Compound	Symmetry	Case	Method	Remark	Result
hexagonal Zr3O	P6_322, No. 182	under biaxial strain of +1% in the (10-10) plane	DFT-PBEsol	doubtful: the average over energy may be far from the value at the Fermi level itself, and can even change the other way	electronic DOS in a window of about ±0.2 eV centered on the Fermi energy 0.725 states/eV per atom
rhombohedral CoNiSi4	R-3m, No. 166	under uniaxial strain of -1.5% in the [0001] direction	DFT-r2SCAN	-	electronic DOS in a window of about ±0.2 eV centered on the Fermi energy 0.166 states/eV per atom
rhombohedral In4BSb5	R3m, No. 160	-	DFT-r2SCAN	-	electronic DOS in a window of about ±0.2 eV centered on the Fermi energy 0.086 states/eV per atom
orthorhombic Ag4Bi	Ccce, No. 68	1.5 GPa	DFT-r2SCAN	-	electronic DOS in a window of about ±0.2 eV centered on the Fermi energy 0.299 states/eV per atom
orthorhombic Si2CGe	Pmn2_1, No. 31	-	rSCAN	-	electronic DOS in a window of about ±0.2 eV centered on the Fermi energy 0.106 states/eV per atom
tetragonal TiWAl2	I4/mmm, No. 139	-	DFT-PBEsol	-	electronic DOS in a window of about ±0.2 eV centered on the Fermi energy 0.534 states/eV per atom; average v_F 4.411 10⁵ m/s
orthorhombic Li2PbSiO4	Pmmm, No. 47	-	PBE+D3	-	electronic DOS in a window of about ±0.2 eV centered on the Fermi energy 0.077 states/eV per atom
hexagonal LaCu2	P6/mmm, No. 191	-	DFT-PBEsol	-	electronic DOS in a window of about ±0.2 eV centered on the Fermi energy 0.620 states/eV per atom; average v_F 5.309 10⁵ m/s